AgCu5Zn4 (space group P4/mmm), (101) surface, 5.7 Å film
functional: PBEsol
work function φ: 4.33 eV

tetragonal Al2 Ba1 Ge2(100) surface (space group I4/mmm), 6.4 Å thick film
functional: LDA
work function φ: 4.17 eV

Ca1 Cd2 Cu9, film, in (100) orientation,, t ≈ 8 Å, outermost Cd atoms replaced with Ag
functional: PBEsol
work function φ: 4.54 eV

t-tellurium(0001) surface, 7.9 Å thick film
functional: BLYP
work function φ: 4.68 eV
measured: Te (hexagonal, P3121): work function 4.95 eV

tetragonal Ni2 Pt1 Ru1(110) surface (space group P4/mmm), 9.3 Å thick film
functional: LDA
work function φ: 5.43 eV

monoclinic Au1 Cu8 Ni2(001) surface (space group C2/m), 16.5 Å thick film
functional: PBEsol
work function φ: 4.53 eV

BaThSb2 (space group R-3m), (10-10) surface, 9.3 Å film
functional: PBEsol
remark: doubtful: the cells may differ in a second way, such as a distortion that only some of them made, so their differences needn't come from the stated change
work function φ: 3.27 eV

Ta2NbAsP2 (space group Amm2), (010) surface, 5.0 Å film
functional: vdW-DF
work function φ: 4.38 eV

tetragonal Ag2 Au4 Ca1(101) surface (space group I4/mmm), 12.8 Å thick film
functional: HISS
work function φ: 4.52 eV

tetragonal Hf1 Mo1 Zr1(100) surface (space group I4mm), 8.4 Å thick film
functional: HSEsol
work function φ: 3.28 eV

monoclinic ordered InSbS₁.₅Te₁.₅ (space group Pm), ultrathin sheet, thickness 1 layer
functional: HSE06+D3(BJ)
remark: doubtful
work function φ: 5.39 eV

tetragonal ordered Ta₀.₅Nb₂.₅W(100) surface (space group I4/mmm), 11.4 Å thick film
functional: r²SCAN+SOC
work function φ: 4.62 eV